| Crystal | Space group | Theory | Average distance from the Eu site to its 16 nearest neighbors [Å] |
|---|---|---|---|
| Eu3Zn6Al3SiGe2 | C2 | DFT (PBEsol) | 3.279 |